DFT results

## Fm-3m Pd(100) on Fm-3m Co(100)
r2SCAN+rVV10 results
work of separation per unit area: 4.30 J/m2
minimum distance across the interface d_min: 2.46 angstrom
work function of Pd minus that of Co: 0.68 eV

## Er₂O₂Se(0001)/CaF₂(111) heterojunction
r2SCAN+rVV10 with HSE06 band edges results
remark: 4f levels left out
ΔEv (Er₂O₂Se relative to CaF₂): 5.03 eV
ΔEc (Er₂O₂Se relative to CaF₂): -1.49 eV

## film of amorphous Tb₀.₈Si₀.₂O₁.₆ on GaN
r2SCAN with hybrid band edges results
remark: a learned potential made the glass; this method failed a lab check: barrier for electrons; 4f levels left out
conduction-edge offset (Tb₀.₈Si₀.₂O₁.₆ relative to GaN): 1.916 eV

## amorphous Al0.5Si0.5O1.27N0.32 on GaN
r2SCAN with hybrid band edges results
remark: a learned potential made the glass; this method failed a lab check: barrier for electrons
conduction-edge offset (Al₀.₅Si₀.₅O₁.₂₇N₀.₃₂ relative to GaN): 3.084 eV